First-principles data

LDA gives monoclinic ScTaO$_{4}$ (P2$_{1}$, #4) an atomic volume of 10 Å3/atom.
PBE gives orthorhombic ordered Sn$_{1.5}$Ge$_{2.5}$C (Imm2, #44) (+3% biaxial strain parallel to (001)) an a of 4.022 Å, a b of 4.032 Å, a unit cell dimension c of 27.90 Å, a volumetric mass density of 5.457 g cm⁻³, a mean distance to the closest neighbouring atom of 2.379 Å and a shortest bond length from Ge to its first coordination sphere of 2.232 Å.
SevenNet-0 (machine-learned potential) predicts that hexagonal HfSe (P$\bar{6}$m2, #187) (with the lattice vectors of HfS) (remark: without LO-TO splitting) has an ω$_{max}$(Γ) of 238 1/cm.
PBE predicts that Ti2VCN2 (P-3m1) (remark: doubtful) has a lowest zone-center optical phonon frequency (negative if imaginary) of 161.2 1/cm.
PBEsol predicts that trigonal MnZnS$_{2}$ (P$\bar{3}$m1, #164) (remark: not the ground state) has a lowest zone-center optical phonon frequency (negative if imaginary) of 82.53 1/cm.
PBEsol gives NbMoCN (P3m1) (+3% uniaxial strain along [1-100], other dimensions held) a mean distance to the closest neighbouring atom of 2.205 Å, a shortest bond length from Nb to its first coordination sphere of 2.227 Å and a longest Nb bond length in the first coordination shell of 2.267 Å.
PET-MAD-S 1.6 (machine-learned potential) gives NbRu2 (Fd-3m) a lowest zone-center optical phonon frequency (negative if imaginary) of -99.64 1/cm.
rev-vdW-DF2 gives CdIn (R-3m) an atomic volume of 25 Å3/atom.